Simulation summary

At the HSE06 on r²SCAN+rVV10 geometries level, a 5-layer stack of BN in Ab Bc Cb Bc Cb stacking (sites lettered from the bottom, anions in capitals) (remark: not checked against measurements) shows a V_2 − V_1 (mean electrostatic potential at each layer's atoms, layers numbered from the bottom) of 132.4 mV, a V_3 − V_2 (mean electrostatic potential at each layer's atoms, layers numbered from the bottom) of 4.2 mV, a V_4 − V_3 (mean electrostatic potential at each layer's atoms, layers numbered from the bottom) of -0.9 mV and a V_5 − V_4 (mean electrostatic potential at each layer's atoms, layers numbered from the bottom) of -21.8 mV. According to rev-vdW-DF2, a 5-layer stack of WSe2 in AbA BaB AcA CaC AcA stacking (site order: bottom to top, uppercase = anion) (remark: not checked against measurements) has a V_2 − V_1 (mean electrostatic potential at each layer's atoms, layers numbered from the bottom) of 9.2 mV, a V_3 − V_2 (mean electrostatic potential at each layer's atoms, layers numbered from the bottom) of -51.6 mV, a V_4 − V_3 (mean electrostatic potential at each layer's atoms, layers numbered from the bottom) of -1.1 mV and a V_5 − V_4 (mean electrostatic potential at each layer's atoms, layers numbered from the bottom) of -9.8 mV. At the optB86b-vdW level, a 4-layer stack of WS2 in AbA CaC AcA CbC stacking (sites lettered from the bottom, anions in capitals) (remark: not checked against measurements) shows a V_2 − V_1 (mean electrostatic potential at each layer's atoms, layers numbered from the bottom) of 63.8 mV, a V_3 − V_2 (mean electrostatic potential at each layer's atoms, layers numbered from the bottom) of 0.0 mV and a V_4 − V_3 (mean electrostatic potential at each layer's atoms, layers numbered from the bottom) of -63.8 mV.